| Compound | Case | Theory | Remark | Result |
|---|---|---|---|---|
| H interstitial near the amorphous ZrO2/amorphous Al2O3 interface | 1.4 Å into the amorphous Al2O3 from interface 2, bonded to 1 O at charge +1, bonded to 1 Zr at charge -1 | HISS | one site in one model; includes a wider rearrangement of the stack; its depth differs with its charge; the same calculation in HSE06 missed its lab check | +1/-1 CTL referenced to the VBM of amorphous ZrO2 4.69 eV |
| interstitial O near the interface of amorphous ZrO2 on amorphous SiO2 | 0.8 Å into the amorphous ZrO2 from interface 1, bonded to 2 O at charge +2, bonded to 3 Zr at charge -2 | TASK | one site in one model; a metastable level in HSE06; not converged with the cell's size; its depth differs with its charge; the same calculation in HSE06 missed its lab check | +2/+1 CTL referenced to the VBM of amorphous ZrO2 0.27 eV |